First-principles data

crystal	case	theory	remark	energy of the 0/-1 transition level relative to the valence-band edge of Si$_{0.75}$Ge$_{0.25}$ [eV]
a Si vacancy near the interface of HfO2/SiO2 on Si0.75Ge0.25(001) strained to Si	1.7 Å into the Si0.75Ge0.25 from interface 1, the upper (001) face of Si0.75Ge0.25 against SiO2, at a site bonded to 1 Ge + 3 Si	TASK	one site in one model; a metastable level in HSE06; a nearby site is lower; a lower state of another sort isn't counted; includes a wider rearrangement of the stack; the same calculation in HSE06 missed its lab check	0.21